At the PBEsol level, Ce1 Sc1 Si1 (I4/mmm) (-1% biaxial strain in the (001) plane) shows a strain normal to the (001) plane of 0.552 %. At the PET-OMat-S (machine-learned potential) level, Mn4 Sc1 Ti1 (F-43m) (-2% biaxial strain in the (111) plane) shows a lowest optical phonon at the zone centre (negative if imaginary) of 168.9 cm⁻¹.